Computed values

formula; symmetry; case; functional; remark; result
cleavage of the Ga–O bond in the Ga(OH)2(H2O)–OIn(OH)2(H2O) cluster (a model of In, Ga, Zn or Sn oxide, e.g. IGZO or ITO) by aqueous HCl; -; 3 further explicit waters, etchant at 1 mol/L, its parts already together, a path on which the metal first binds the new group; ωB97M-V/C-PCM//B3LYP-D4; "this method missed its lab check; rough, as its top isn't a saddle; the metal has fewer neighbors than in many solids, so may react far more easily than its film; the metal may hold too few waters; ωB97M-V's barriers on metals are below measured ones; forms with a further bridge, which can be much lower, were left out"; "ΔG‡ at 25 °C (maximum rise in G from the reactants or any prior minimum) 37.3 kJ mol⁻¹; log10 of the reaction rate per bond in 1/s from the Eyring equation at 25 °C with the preassociated etchant complex at 1 M 6.3"
Cl on O's site in amorphous In-Ga-Zn oxide (In:Ga:Zn = 5:1:6); -; at an O site originally bonded to Zn at 1.90 Å, Zn at 1.93 Å, In at 2.09 Å; DFT (r2SCAN); "a learned potential made the glass; not checked against measurements; one site in one model; the ion has left its site, so it's more like an interstitial near a neutral vacancy; includes a lasting rearrangement of the glass; in a larger cell the conduction band may take its electrons"; (+1/-1) CTL below the CBM -1.33 eV
gas-phase dissociative ionization e⁻ + Ge(NMe2)3 → Ge(NMe2)2 + NMe2⁺ + 2 e⁻; -; -; ωB97M-V//ωB97X-D3(BJ); "not checked against measurements; a ground state's spin is unsure; the ion is taken intact, though it has a lower isomer"; thermodynamic threshold (T = 0 K) 9.81 eV
rutile germania; No. 136; point defect N_O, charge +2, spin 1/2, about C1 symmetry, nucleus: O with 3 Ge at 1.86 to 1.90 Å, 2.49 Å from the atom with the most spin; hybrid DFT (HSE06); this charge is never the stable one; "principal component of A(¹⁷O) with the smallest absolute value 0.50 MHz; intermediate-magnitude principal value of the ¹⁷O hyperfine tensor 0.94 MHz; largest-magnitude principal value of the ¹⁷O hyperfine tensor -6.69 MHz; core-polarisation term of the isotropic ¹⁷O HFCC 1.42 MHz"